Calculated properties

1. a-InGaZnO4 (cooling rate 3 K/ps), In atom (neighbours O at 2.07, 2.10, 2.11, 2.14 and 2.23 Å; nearest metal Ga at 2.93 Å; 2.28 Å from the defect) at an O vacancy (charge +1; the missing O was bonded to 3 In; nearest metals In at 2.1 Å, In at 2.2 Å, In at 2.3 Å, Zn at 2.9 Å and Ga at 3.4 Å): r²SCAN (remark: not checked against measurements; a learned potential made the glass; this method's Ga and In couplings were 30 to 70% too small in two measured radicals; the isotropic part lacks core polarization; this form is never the stable one in HSE06) isotropic hyperfine interaction with the indium-115 nucleus 232 MHz, smallest-magnitude principal value of the ¹¹⁵In hyperfine tensor 219 MHz, ¹¹⁵In HFCC (intermediate-magnitude principal component) 221 MHz, largest-magnitude principal value of the ¹¹⁵In hyperfine tensor 257 MHz